Simulation summary

## α′-Ga2S3 (Cc, No. 9), bismuth incorporated on the sulfur sublattice (site 2 of 3), 1 in 18
HSE results
remark: doubtful: a hybrid seldom loses a moment, so this one has probably kept a false state from its start
theoretical widest gap near the Fermi level: 1.250 eV
theoretical gap between filled and empty levels: 0.000 eV
net spin moment of the cell: 0.000 μB
largest spin moment on one atom: 0.000 μB
lab value: undoped Ga2S3 (Cc): band gap = 2.8 eV

## RbAgHgSe2 (I-4m2, No. 119)
HSE results
theoretical band gap: 0.9 eV

## Hf3Ta4NbC8 (Cm, No. 8), neutral niobium on the hafnium site (site 2 of 3), 48-atom cell
r²SCAN results
density of states within about 0.4 eV of the Fermi level: 0.271 states/eV per atom

## InVO4-III, selenium incorporated on the vanadium sublattice, 1 in 6
r²SCAN results
net spin moment of the cell: 1 μB
largest spin moment on one atom: 0.250 μB